Task: estimate the r²SCAN+SOC result for YZn2Ga2 (space group P4/nmm) (remark: doubtful: it includes the strain energy of another functional's geometry).
Answer: ΔEf -0.51 eV atom⁻¹

Q: What does DFT-HSE06 give for chalcopyrite BeSiP2?
A: The ΔEf is -0.46 eV atom⁻¹.

Q: What does DFT-HSE06 give for Ba2CaLaTe4 (space group P2/m)?
A: The ΔEf is -1.90 eV atom⁻¹.

Task: estimate the DFT (LDA) result for the mercury zinc sulfide HgZn2S3 (space group R3m, No. 160) (remark: doubtful: it includes the strain energy of another functional's geometry).
Answer: ΔEf -0.63 eV atom⁻¹

Task: estimate the SevenNet-l3i5 (machine-learned potential) result for Y3GaCu4O8 (space group C2/m).
Answer: ΔEf -2.06 eV atom⁻¹

Q: What does DFT-r2SCAN give for Fe8Si7Ge (space group R3, No. 146)?
A: The ΔEf is -0.20 eV atom⁻¹.

Task: estimate the DFT-r2SCAN result for La6AgAuO12 (space group C2/m).
Answer: ΔEf -2.96 eV atom⁻¹

Task: estimate the OFR2 result for Sc3Te2Se2 (space group C2/m) (remark: doubtful: it includes the strain energy of another functional's geometry).
Answer: ΔEf -1.59 eV atom⁻¹

Task: estimate the DFT-HSE06 result for the strontium platinum arsenide SrPtAs (space group P-6m2, No. 187) (remark: doubtful: it includes the strain energy of another functional's geometry).
Answer: ΔEf -1.14 eV atom⁻¹

Q: What does r²SCAN+D3(BJ) give for a sheet of ZnSnO3 (space group R3m) (1 layer)?
A: The ΔEf is -1.56 eV atom⁻¹.

Q: What does vdW-DF3-opt2 give for Pt8Ge (space group I4/mmm) (remark: doubtful: it includes the strain energy of another functional's geometry)?
A: The ΔEf is -0.09 eV atom⁻¹.

Q: What does r²SCAN+rVV10 give for intermetallic Ti3Ni5 (space group P4/mmm, No. 123)?
A: The ΔEf is -0.41 eV atom⁻¹.

Q: What does DFT (LDA) give for titanium trisulfide (space group Cmcm, No. 63) (remark: doubtful: it includes the strain energy of another functional's geometry)?
A: The ΔEf is -1.24 eV atom⁻¹.

Q: What does DFT-r2SCAN give for intermetallic Mg3RuRh2Sn3 (space group P-62m, No. 189)?
A: The ΔEf is -0.37 eV atom⁻¹.

Experiment gives Rb2TeCl6 (Fm-3m) a formation enthalpy of -1237 kJ/mol (single crystal, 298 K).
Q: What does DFT-r2SCAN give for rubidium hexachlorotellurate (space group I4/m, No. 87)?
A: The ΔEf is -1.48 eV atom⁻¹.

Task: estimate the DFT-HSE06 result for intermetallic Zr2TiGa2 (space group P4/mbm, No. 127) (remark: doubtful: it includes the strain energy of another functional's geometry).
Answer: ΔEf -0.63 eV atom⁻¹

Task: estimate the DFT-PBEsol result for intermetallic Ru3PtZn (space group C2/c, No. 15).
Answer: ΔEf 0.04 eV atom⁻¹

Task: estimate the MACE-MPA-0 (machine-learned potential) result for VNiGa (space group P63/mmc).
Answer: ΔEf -0.31 eV atom⁻¹

Task: estimate the DFT-PBEsol result for intermetallic MoPtPd (space group Imm2, No. 44).
Answer: ΔEf -0.29 eV atom⁻¹

Task: estimate the DFT-r2SCAN result for Mg3SSe2 (space group Cc, No. 9).
Answer: ΔEf -1.53 eV atom⁻¹

Q: What does PET-OMAD-S (machine-learned potential) give for BiSc2SbS4 (space group C2, No. 5)?
A: The ΔEf is -1.25 eV atom⁻¹.

Task: estimate the DFT-PBEsol result for Rb2Cs2OBr2 (space group I4/mmm, No. 139).
Answer: ΔEf -1.54 eV atom⁻¹

Q: What does BLYP give for the barium tin lead telluride Ba2Sn3PbTe6 (space group Cm, No. 8) (remark: doubtful: it includes the strain energy of another functional's geometry)?
A: The ΔEf is -0.86 eV atom⁻¹.

Q: What does DFT-PBEsol give for Hg2Zn3Se2S2Te (space group Pm)?
A: The ΔEf is -0.41 eV atom⁻¹.

Task: estimate the N12 result for a sheet of PbCdBr2I2 (space group C2/m) (1 layer) (remark: doubtful: it includes the strain energy of another functional's geometry).
Answer: ΔEf -0.74 eV atom⁻¹

When Pd4S (P-421c) is measured, the formation enthalpy is -0.143 eV/atom (298 K).
Task: estimate the rev-vdW-DF2 result for tetrapalladium sulfide (space group P-42_1c, No. 114).
Answer: ΔEf -0.21 eV atom⁻¹

Q: What does DFT-r2SCAN give for the iridium cobalt silicide IrCo3Si2 (space group Pmc2_1, No. 26) (remark: doubtful: it includes the strain energy of another functional's geometry)?
A: The ΔEf is -0.38 eV atom⁻¹.

Task: estimate the DFT (LDA) result for the copper cadmium gallium sulfide CuCdGaS3 (space group Cm, No. 8) (remark: doubtful: it includes the strain energy of another functional's geometry).
Answer: ΔEf -0.67 eV atom⁻¹

Task: estimate the DFT-HSE06 result for Zn3SSe2 (space group I-4m2, No. 119).
Answer: ΔEf -0.90 eV atom⁻¹

Q: What does MS0 give for Sn2Ge3C (space group Imm2, No. 44) (remark: doubtful: it includes the strain energy of another functional's geometry)?
A: The ΔEf is 0.46 eV atom⁻¹.

Q: What does BLYP give for the magnesium lead tin selenide MgPb2Sn2Se5 (space group Imm2, No. 44) (remark: doubtful: it includes the strain energy of another functional's geometry)?
A: The ΔEf is -0.61 eV atom⁻¹.

Task: estimate the DFT-HSE06 result for Ir2Zr2SiGe (space group Pmn2_1, No. 31).
Answer: ΔEf -1.18 eV atom⁻¹